First-principles data

compound & functional & interfacial energy γ [J m-2] \\
\hline
interface between Er5Si3 and SiGe(100) & r2SCAN & 0.26 \\
interface between Y5Sn3 and β-Ga2O3(-201) & r2SCAN & -4.26 \\
HfB2 on 3C-SiC(001) & r2SCAN & 2.91 \\
NbB on AlAs(110) & r2SCAN & 1.75 \\
interface between Sc2Sb and Ge(110) & r2SCAN & -0.36 \\
TiTe on β-Ga2O3(100) & r2SCAN & -3.70 \\
interface between Ca and AlGaAs2(110) & r2SCAN & -2.65 \\
interface between Rh2P and Ge(100) & r2SCAN & 0.78 \\
interface between Gd and GaSb(110) & r2SCAN & -3.02 \\
interface between ScNiGa2 and AlGaN2(10-10) & r2SCAN & -0.57 \\
interface between Sc3CoC4 and 4H-SiC(0001) & r2SCAN & 1.41 \\
WSi2 on Si(110), with segregated S & r2SCAN & 1.43 \\
interface between MoIr and ZnTe(001) & r2SCAN & 1.51 \\
interface between ScAs and N-terminated diamond(110) & r2SCAN & 3.92 \\
interface between LaGa2 and SiGe(110) & r2SCAN & 0.48 \\
interface between TaB and AlGaN2(0001) & r2SCAN & 1.58 \\
interface between MoSi2 and Si(111), with interfacial Hf & r2SCAN & 1.27 \\
interface between YGa2 and GaN(000-1) & r2SCAN & 1.07 \\
interface between YIr2 and InAs(100) & r2SCAN & 0.32 \\
WNi4 on Ge(001) & r2SCAN & 0.51 \\
interface between HfPd3 and ZnO(000-1) & r2SCAN & -0.75 \\
interface between TaRu and 4H-SiC(000-1) & r2SCAN & 1.25 \\
interface between TiAl2 and diamond(100) & r2SCAN & 3.41 \\
interface between Cr and H-terminated diamond(111) & r2SCAN & 2.54 \\